First-principles data

At the r2SCAN level, Al substituting for Ni in ZrNiSi2 [Cmcm] (1 in 8) shows a substitution energy of 3.36 eV.

At the mBEEF level, an oxygen-on-nitrogen substitution (ON) (site 1 of 3) in trigonal Al<sub>5</sub>BN<sub>3</sub>As<sub>3</sub> [P3m1] (1 out of 12) (remark: doubtful: it includes the strain energy of another functional's geometry) shows a substitution energy of -0.77 eV.

According to PBEsol, orthorhombic GaAl<sub>2</sub>As<sub>3</sub> [Pmn2<sub>1</sub>] (remark: doubtful) has an effective mass of electrons of 0.13 m_e.

At the HSE06 level, a neutral Mg interstitial in MgFe2P2O8 [P1] (26-atom cell) (remark: doubtful) shows a calculated widest band gap in the vicinity of the Fermi level of 1.821 eV.

According to PBEsol, a (10-11) thin film of Co<sub>2</sub>PtNi<sub>2</sub> (with a thickness of about 9 Å, orientation given in the ordered crystal's own axes) has a net magnetic moment μ of 1.06 μB per atom.

According to HSE06, a neutral missing copper atom (VCu) (next to 10 Cu and 2 Rh) in rhombohedral RhCu<sub>5</sub> [R32] (24-atom supercell, Cu-rich conditions) (remark: doubtful: it includes the strain energy of another functional's geometry) has a formation enthalpy of 1.01 eV.

At the r2SCAN level, a chromium-on-silver substitution (CrAg) in 3R-AgAlO<sub>2</sub> (25% Cr-doped) shows a calculated HOMO-LUMO gap of 0.072 eV.

According to optPBE-vdW, a neutral missing oxygen atom (VO) (site 4 of 4) in triclinic Rb<sub>4</sub>CuSi<sub>2</sub>O<sub>7</sub> [P-1] (28-atom simulation cell) (remark: doubtful: the moment doesn't fit the electron count, so bands are partly filled on this k-mesh) has a net μ<sub>spin</sub> per cell of 0.871 μ_B and a maximum spin magnetic moment on a single atom of 0.245 μ_B.